Q: What does ωB97M-V//PBE0-D3(BJ) give for the gas-phase reaction CH2I2 → CHI2 + H?
A: The bond dissociation enthalpy at 298 K is 404.6 kJ mol⁻¹, the reaction free energy at 298 K and 1 bar is 368 kJ mol⁻¹, the reaction free energy at 500 K and 1 bar is 341 kJ mol⁻¹ and the reaction free energy at 700 K and 1 bar is 314 kJ mol⁻¹.

Q: What does RPBE ΔSCF on r2SCAN+rVV10 geometries give for a Zn atom (in C2H5Zn; bonded to C, and to 3 Rh of the surface) of reacted ZnEt2 (split into C2H5Zn (on Rh) and C2H5 (on Rh)) on clean Rh(111) (adsorbed at an areal density of 1.01/nm²) (remark: its lab check passed, but had no case like this; its calibration, in a metal, may not carry over; other products may be lower)?
A: The E_B(Zn 2p3/2) (E_F = 0, calibrated to one experimental line) is 1020.78 eV.

Q: What does RPBE//r2SCAN+rVV10 give for the reaction Mg* + 2 Cl* + CH4(g) → Mg vacancy + MgCl(CH3)(g) + HCl(g) at a top Mg atom (originally bonded to 5 Cl) on MgCl2(10-14) (1.56 nm² cell) (remark: r2SCAN+rVV10 missed its lab check on which materials etch)?
A: The overall reaction energy per atom removed is 4.08 eV.

Q: What does r2SCAN+rVV10 give for the band of the antisymmetric Si-Cl stretch of Cl bonded to Si (2 modes per cell) at the reacting site after the step SiHCl3(g) → SiCl3* + H* (at two bonded surface atoms (bare Si and bare Si)) on otherwise H-covered Si(110) (1.3 nm² cell) (remark: not checked against measurements; this method's intensities are noisy on Si and Ge, and weak ones by twofold or more; the product may have lower forms)?
A: The out-of-plane IR intensity per cell is 0.4 km/mol.

Q: What does r2SCAN+rVV10 give for the band of the skeletal bend at C bonded to three C and N (mixed with the skeletal bend at Mo bonded to three N and O; rock of CH3 bonded to C; the 3rd highest in wavenumber of 3 such; 4 modes per cell) at the reacting site after the step O-H* + Mo(NtBu)2(NMe2)2 → O-Mo(NtBu)2(NMe2)* + HNMe2 on (101) surface of α-cristobalite SiO2 with 4.9 Q³ silanols/nm² (in-plane cell area of 1.6 nm²) (remark: such values missed their lab check in r2SCAN+rVV10; the product may have lower forms; less sure, as it couples to atoms that were held)?
A: The intensity-weighted mean harmonic frequency is 374 cm-1 and the harmonic frequency with H replaced by D is 324 cm-1.

Q: What does HSE06-D3//r2SCAN+rVV10 give for Si(nPr)Cl3 adsorbed on amorphous Si3N4 with 4.3 NH2 and 4.3 NH per nm² (coverage 0.86 per nm², intact) (remark: not checked against measurements; one small patch, and a learned potential made the glass; the surface is metastable, as it has a lower form)?
A: The adsorption energy (negative if bound) is -0.85 eV.

Task: estimate the PBEsol on r2SCAN+rVV10 geometries result for a Pca2_1 ZrO2(111) ferroelectric capacitor with Rh(111) electrodes under short-circuit boundary conditions (thickness 6 cation planes, fcc-Rh strained in plane to the ferroelectric, atomically sharp interfaces, monodomain, polarization with respect to the cubic fluorite phase) (remark: the same calculation in r2SCAN+rVV10 missed its lab check; includes any change in the interface's bonding).
Answer: n-type Schottky barrier for P away from the electrode relative to P toward it -0.11 eV

Task: estimate the HISS result for O-site N in amorphous In-Zn mixed oxide ([In]:[Zn] = 2:1) (on a host O site, original nearest neighbours Zn (2.07 Å), Zn (2.10 Å), In (2.17 Å) and In (2.32 Å)) (remark: a learned potential made the glass; not checked against measurements, and a related check on crystals missed; one site in one model).
Answer: energy of reaction of ½N2 with the oxygen vacancy of charge +2 to give a filled site of charge -1 (Fermi level at the bottom of the conduction band, negative if energetically favourable) 1.24 eV